DFT results

r2SCAN+rVV10 run on rhombohedral GeSb₂Te₄(0001) on top of tetragonal RbAlF₄(001) finished: ideal work of separation = 0.14 J m-2, shortest nearest-neighbour distance across the interface = 3.81 Å, interfacial dipole energy = 0.19 eV
r2SCAN+rVV10 run on Fm-3m ZrB12(111) on P-1 CaGe2O5(010) (remark: this method failed a lab check: work of separation) finished: ideal work of separation = 1.67 J m-2
r2SCAN with HSE06 band edges run on CaSi₂ on top of CdTe(001) (remark: this method failed its lab check) finished: φBn = -0.04 eV, φBp = 1.29 eV
r2SCAN run on TaAl₃ on top of ZnO(0001̄) finished: interfacial energy per unit area (γ_int) = -2.81 J m-2
r2SCAN run on NbC on top of InAs(110) finished: interfacial energy per unit area (γ_int) = 1.01 J m-2
r2SCAN+rVV10 with HSE06 band edges run on tetragonal TiAl₃(101)/orthorhombic BaSiO₃(001) contact (remark: this method failed a lab check: a barrier's change between two metals on one substrate) finished: φBn = 0.43 eV, φBp = 6.03 eV
r2SCAN+rVV10 run on hexagonal Ti₅Si₃(0001) on top of rhombohedral GeSb₂Te₄(0001) finished: shortest nearest-neighbour distance across the interface = 2.75 Å, interfacial dipole energy = -1.51 eV
r2SCAN with hybrid band edges run on interface between Y₀.₈Pr₀.₂O₁.₅ and Si (remark: a learned potential made the glass; this method failed its lab check; 4f levels left out) finished: electron barrier height = 1.777 eV, hole barrier height = 2.537 eV